Compound & Space group & Theory & Result \\
\hline
Ir2MnAl & Pm-3m & r2SCAN & magnetization M 0.00 Bohr magnetons per atom \\
GeAs2O4F2 & P-1 & PBE & density 3.09 g cm⁻³; cohesive energy of the solid 4.33 eV atom⁻¹ \\
LaHf4Zn8 & P6/mmm & r2SCAN & formation energy from the elements -0.27 eV atom⁻¹ \\
Cs2CoVCl6 & Pmma & r2SCAN+U+rVV10 & cell volume per atom 26.6 Å³/atom \\